Calculations on WMo3S6Te2 (P3m1) with HSE12s yield a calculated min. direct gap of 1.556 eV.